{"formula": "TiN(100) (clean surface)", "case": "HfCl4 adsorbed on a full inhibitor layer of acetic acid (bound by AcOH → C2H3O2* + ½ H2; 5.6 per nm²), less one molecule per cell,, 1.78 nm² cell", "xc": "r2SCAN+rVV10", "nearest-neighbour distance from the molecule's Cl to surface Ti [Å]": 2.50, "shortest distance from the molecule's Hf to an inhibitor's O [Å]": 2.17, "precursor Hf height above the top non-hydrogen atom of the undisturbed layer [Å]": -1.2, "net Bader charge on the adsorbed molecule [e]": -0.08}
{"formula": "NH2/NH-terminated amorphous Si3N4 (4.3 NH2/nm², 4.3 NH/nm²)", "case": "reaction N-H* + Co(iPr-amd)2 → N-Co(iPr-amd)* + HiPr-amd (Co(iPr-amd)2 = bis(N,N'-diisopropylacetamidinato)cobalt), 2.33 nm² cell", "xc": "rev-vdW-DF2//r2SCAN+rVV10", "remark": "not checked against measurements; its edge-sharing tetrahedra may be unusually reactive; one patch of a glass that a learned potential made; the slab has a lower form", "reaction energy to the adsorbed products, relative to the separated reactants [eV]": -0.99, "E(separated products) − E(separated reactants) [eV]": -0.04, "reaction energy from the separated reactants to the separated products, with the surface annealed [eV]": -0.17, "energy of desorption of the volatile product [eV]": 0.95}
{"formula": "product state of Mo(cht)(CO)3 → Mo(cht)(CO)2* + CO on amorphous HfO2 with 6.7 OH per nm²", "case": "reaction Mo(cht)(CO)2* + H2 → MoH(cht)(CO)2* + H* (with that H on an atom that held the fragment, with further changes of bonds), 1.19 nm² cell", "xc": "rev-vdW-DF2//r2SCAN+rVV10", "remark": "not checked against measurements; one patch of a glass that a learned potential made; other bonds change too; the precursor's own reaction is doubtful; the reference surface relaxed to a lower form; the surface rearranged as it relaxed", "reaction energy to the adsorbed products, relative to the separated reactants [eV]": 0.34}
{"formula": "bare W(110) surface", "case": "H2O adsorbed on a full inhibitor layer of diethyl sulfide (bound by Et2S → C2H5S* + C2H5*; 2.7 per nm²), 1.48 nm² cell", "xc": "r2SCAN+rVV10", "remark": "the reference surface relaxed to a lower form", "Δμ per cell on adsorption (positive for positive end outward) [e Å]": -0.15, "Δφ on adsorption [eV]": 0.18, "ZPE correction to E_ads [eV]": 0.06, "entropy of adsorption in the harmonic approximation at 250 °C and 1 bar [J/(mol K)]": -128}
{"formula": "wurtzite-phase ZnO(0001) hydroxylated to a coverage of 5.6 bridge-bonded OH per nm²", "case": "reaction Ru(tmm)(CO)3 → Ru(tmm)(CO)2* + CO (Ru(tmm)(CO)3 = tricarbonyl(trimethylenemethane)ruthenium) at a full inhibitor layer of (dimethylamino)trimethylsilane (bound by SiMe3(NMe2) + H* → SiC3H9* + C2H7N; 2.8 per nm²), 1.44 nm² cell, gas at 10 Pa", "xc": "transition-state theory on r2SCAN+rVV10", "remark": "not checked against measurements; a structure isn't fully relaxed; from a constrained structure, not a true saddle; the final products' energy is unknown; the polar slab has an unscreened field; with estimated vibrations", "log₁₀ of the net reaction rate per surface site (s⁻¹) at 150 °C, side reactions ignored": -36.3, "log₁₀ of the net reaction rate per surface site (s⁻¹) at 250 °C, side reactions ignored": -29.6, "log₁₀ of the net reaction rate per surface site (s⁻¹) at 350 °C, side reactions ignored": -25.0}
{"formula": "amorphous MoO3 with 4.1 OH per nm² (a model of molybdenum's native oxide), carrying the product of O-H* + Ru(tmm)(CO)3 → O-Ru(CO)3(tmm·H)*", "case": "H2 adsorbed, 1.46 nm² cell", "xc": "rev-vdW-DF2//r2SCAN+rVV10", "remark": "not checked against measurements; one patch of a glass that a learned potential made", "non-dissociative adsorption energy (negative if bound) [eV]": -0.22}
{"formula": "H-covered Si0.5Ge0.5(100)-(2×1) in which both atoms of every dimer carry one H each", "case": "reaction Si-H* + SiCl4 → Si-Cl* + SiHCl3, 1.22 nm² cell", "xc": "HSE06-D3(BJ)//r2SCAN+rVV10", "remark": "not checked against measurements; one random arrangement of the alloy", "reaction energy to the adsorbed products, relative to the separated reactants [eV]": -0.59, "E(separated products) − E(separated reactants) [eV]": -0.15, "energy of desorption of the volatile product [eV]": 0.45}
{"formula": "bare β-Mo2N(001)", "case": "(dimethylamino)trimethylsilane adsorbed, 1.44 nm² cell", "xc": "optB88-vdW//r2SCAN+rVV10", "remark": "not checked against measurements; its electronic state is in doubt; r2SCAN+rVV10's magnetism here may be an artefact; the slab has a lower form", "non-dissociative adsorption energy (negative if bound) [eV]": -1.44}
{"formula": "Co native oxide surface model: wurtzite CoO(0001), 5.7 OH/nm², all bridging", "case": "(1,3-cyclohexadiene)(p-cymene)ruthenium adsorbed, 1.40 nm² cell", "xc": "r2SCAN+rVV10", "remark": "not checked against measurements", "non-dissociative adsorption energy (negative if bound) [eV]": -1.26}
{"formula": "Ge(100)-(2×1):H with one H per dimer atom", "case": "reaction Ge-H* + SiHCl3 → Ge-SiHCl2* + HCl, 1.28 nm² cell, gas at 10 Pa", "xc": "transition-state theory on optB88-vdW//r2SCAN+rVV10", "remark": "r2SCAN+rVV10 missed its lab check on sticking probabilities; with estimated vibrations", "lg(k/s⁻¹) for the reaction starting from the adsorbed state, 250 °C": -2.0}
{"formula": "TiN(100) (bare) vs. a-Si3N4 (NH2: 4.3 nm⁻², NH: 4.3 nm⁻²)", "case": "initial uptake of tris(acetylacetonato)rhodium with no inhibitor, precursor at 10 Pa", "xc": "transition-state theory on optB88-vdW//r2SCAN+rVV10 (no better than guessing on published processes)", "remark": "r2SCAN+rVV10 missed its lab check on sticking probabilities; first steps on ideal surfaces, not a film's selectivity; one patch of a glass that a learned potential made; the slab has a lower form; this approach missed its lab check on selectivity; uptake on Si3N4 may be too low; uptake on TiN(100) may be too high", "decimal log of the ratio of uptake rates on TiN(100) and on Si3N4 at 150 °C": 11.8, "decimal log of the ratio of uptake rates on TiN(100) and on Si3N4 at 250 °C": 10.7, "decimal log of the ratio of uptake rates on TiN(100) and on Si3N4 at 350 °C": 10.1}
{"formula": "NiAl(110) (clean surface)", "case": "reaction Ru(tmm)(CO)3 → C7H5O3Ru* + H* (by C-H scission; Ru(tmm)(CO)3 = tricarbonyl(trimethylenemethane)ruthenium), 0.92 nm² cell, gas at 10 Pa", "xc": "transition-state theory on optB88-vdW//r2SCAN+rVV10", "remark": "r2SCAN+rVV10 missed its lab check on sticking probabilities; a higher saddle may lie on the way; assumes that the H is carried off; the adsorbed molecule has a nearly broken bond; with estimated vibrations", "log₁₀ of the net reaction rate per surface site (s⁻¹) at 150 °C, side reactions ignored": 2.0, "log₁₀ of the net reaction rate per surface site (s⁻¹) at 250 °C, side reactions ignored": 1.2, "log₁₀ of the net reaction rate per surface site (s⁻¹) at 350 °C, side reactions ignored": 0.7, "log₁₀ of the net reaction rate per surface site (s⁻¹) at 450 °C, side reactions ignored": 0.4}
{"formula": "bare Cu(111) surface", "case": "reaction Si(OH)(OtBu)3 → C12H27O4Si* + H* (by O-H scission; Si(OH)(OtBu)3 = tris(tert-butoxy)(hydroxy)silane), 1.48 nm² cell", "xc": "r2SCAN+rVV10", "remark": "this method missed its lab check on barriers", "ETS − EIS, with the adsorbed state as initial state (IS) [eV]": 0.89, "saddle-point energy relative to the isolated reactants [eV]": -0.41}
{"formula": "bare Mo(110) surface", "case": "reaction MoF6 → MoF4* + F* + F* at a full inhibitor layer of butylphosphonic acid (bound by BuPO3H2 → PC4H10O3* + ½ H2; 5.9 per nm²), 1.54 nm² cell", "xc": "rev-vdW-DF2//r2SCAN+rVV10", "remark": "not checked against measurements; includes a rearrangement of the surface; the inhibitors move aside, over an unknown barrier", "reaction energy to the adsorbed products, relative to the separated reactants [eV]": 2.09}
{"formula": "hydroxylated h-La2O3(0001) with 10.0 OH nm⁻²", "case": "bis(ethylcyclopentadienyl)ruthenium adsorbed on a full inhibitor layer of aniline (bound by aniline + OH* → C6H6N* + H2O; 3.3 per nm²), less one molecule per cell,, 1.20 nm² cell", "xc": "rev-vdW-DF2//r2SCAN+rVV10", "remark": "not checked against measurements; the slab has a lower form; the surface has many forms, and lower ones may exist", "non-dissociative adsorption energy (negative if bound) [eV]": -0.80}
{"formula": "amorphous RuO2 film on Ru(0001) bearing 3.8 OH/nm² (model of the native oxide on Ru)", "case": "reaction [C5H5N]* + Ru(tmm)(CO)3 → [C5H5N]Ru(tmm)(CO)2* + CO (Ru(tmm)(CO)3 = tricarbonyl(trimethylenemethane)ruthenium) at a full inhibitor layer of pyridine (bound by pyridine → pyridine*; 1.9 per nm²), 1.57 nm² cell", "xc": "r2SCAN+rVV10", "remark": "not checked against measurements; from a constrained structure, not a true saddle; one patch of a glass that a learned potential made; other bonds change too; the reference layer relaxed to a lower form; the true top may be higher", "saddle-point energy relative to the isolated reactants [eV]": 1.84, "ETS − EIS, with the adsorbed state as initial state (IS) [eV]": 2.92}
{"formula": "Cu2O(100) with 5.6 bridging OH per nm² (a model of copper's native oxide)", "case": "reaction O-H* + hexyne → O-(hexyne·H)* (with one of the surface's O pulled off it and onto the C; hexyne = 3-hexyne), 1.43 nm² cell, gas at 10 Pa", "xc": "transition-state theory on optB88-vdW//r2SCAN+rVV10", "remark": "r2SCAN+rVV10 missed its lab check on sticking probabilities; a lower path may exist", "Arrhenius activation energy Ea with the adsorbed state as initial state, T = 250 °C [eV]": 1.36, "lg(k/s⁻¹) for the reaction starting from the adsorbed state, 250 °C": -1.8, "log10 kr (reverse reaction, kr in s⁻¹) at 250 °C": -5.5, "log10 of the reactive sticking coefficient at 250 °C": -11.8}
{"formula": "methylated a-SiO2 (SiOCH model) with 2.8 Si-CH3 and 1.4 OH per nm²", "case": "reaction [C7H17NO2Si]H* + Ru(EtCp)2 → [C7H17NO2Si]Ru(EtCp)* + EtCpH (Ru(EtCp)2 = bis(ethylcyclopentadienyl)ruthenium) at a full inhibitor layer of (3-aminopropyl)triethoxysilane (bound by APTES + H* → SiC7H18NO2* + C2H6O; 0.7 per nm²), 1.45 nm² cell, gas at 10 Pa", "xc": "transition-state theory on ωB97M-V//r2SCAN+rVV10", "remark": "not checked against measurements; an unconfirmed saddle; one patch of a glass that a learned potential made; the separated products may be too high; the slab may have a lower form; with estimated vibrations", "log₁₀ of the net reaction rate per surface site (s⁻¹) at 150 °C, side reactions ignored": -24.2, "log₁₀ of the net reaction rate per surface site (s⁻¹) at 250 °C, side reactions ignored": -18.9, "log₁₀ of the net reaction rate per surface site (s⁻¹) at 350 °C, side reactions ignored": -15.8}
{"formula": "bare Ru(0001) surface", "case": "reaction Ru(EtCp)2 → C14H17Ru* + H* (by C-H scission; Ru(EtCp)2 = bis(ethylcyclopentadienyl)ruthenium) at a full inhibitor layer of (diethylamino)trimethylsilane (bound by SiMe3(NEt2) → SiC7H18N* + ½ H2; 1.9 per nm²), 1.57 nm² cell", "xc": "r2SCAN+rVV10", "remark": "the inhibitors move aside, over an unknown barrier", "q_Bader of the reacting Ru atom at the transition state [e]": 0.07, "q_Bader of the reacting C atom at the transition state [e]": -0.17, "q_Bader of the reacting H atom at the transition state [e]": -0.04}
{"formula": "4H-SiC(0001), with one H on each top Si atom", "case": "reaction Si-H* + Ru(dmbd)(CO)3 → Si-Ru(CO)3(dmbd·H)* (Ru(dmbd)(CO)3 = tricarbonyl(2,3-dimethylbutadiene)ruthenium), 0.98 nm² cell", "xc": "HSE06-D3(BJ)//r2SCAN+rVV10", "remark": "r2SCAN+rVV10 missed its lab check on barriers; on the hexagonally stacked one of this polytype's two terraces", "ETS − EIS, with the adsorbed state as initial state (IS) [eV]": 2.13, "saddle-point energy relative to the isolated reactants [eV]": 1.55}
{"formula": "bare C54-TiSi2(001)", "case": "reaction MoCl5 → MoCl4* + Cl* at a full inhibitor layer of ethanol (bound by EtOH → C2H5O* + H*; 5.1 per nm²), less one molecule per cell,, 1.57 nm² cell", "xc": "optB88-vdW//r2SCAN+rVV10", "remark": "not checked against measurements; the inhibitors move aside, over an unknown barrier; the slab has a lower form; the top may be a constrained point on the way into the layer", "saddle-point energy relative to the isolated reactants [eV]": -1.00, "change in transition-state energy due to the inhibitor (inhibited − uninhibited, most favorable site on each) [eV]": 5.80}
{"formula": "bare Cu(111) versus methylated amorphous SiO2 (a model of SiOCH), with 2.8 Si-CH3 and 1.4 OH per nm²", "case": "initial uptake of Si(NCO)4 with no inhibitor, precursor at 10 Pa", "xc": "transition-state theory on optB88-vdW//r2SCAN+rVV10 (no better than guessing on published processes)", "remark": "r2SCAN+rVV10 missed its lab check on sticking probabilities; first steps on ideal surfaces, not a film's selectivity; one patch of a glass that a learned potential made; the slab may have a lower form; this approach missed its lab check on selectivity; uptake on Cu(111) may be too high", "log10[uptake rate on Cu(111) / uptake rate on SiOCH] at 150 °C": -1.2}
{"formula": "monoclinic ZrO2(-111), hydroxylated (4.5 bridging OH per nm²)", "case": "reaction MoCl5 → MoCl4* + Cl* at a full inhibitor layer of trimethoxy(propyl)silane (bound by Si(nPr)(OMe)3 + H* → SiC5H13O2* + CH4O; 2.3 per nm²), less one molecule per cell,, 1.33 nm² cell", "xc": "r2SCAN+rVV10", "remark": "not checked against measurements; in the adsorbed product the ligand only bridges to the surface; other bonds change too", "reaction energy to the adsorbed products, relative to the separated reactants [eV]": -3.12}
{"formula": "Si(100)-(2×1), with one OH and one H on each dimer, and every OH on the same side of the row", "case": "reaction Si-H* + RuCp2 → Si-Ru(C5H5)* + CpH (with further changes of bonds; RuCp2 = bis(cyclopentadienyl)ruthenium), 1.18 nm² cell", "xc": "HSE06-D3(BJ)//r2SCAN+rVV10", "remark": "not checked against measurements; the gaseous product is hardly bound there", "reaction energy to the adsorbed products, relative to the separated reactants [eV]": 1.40}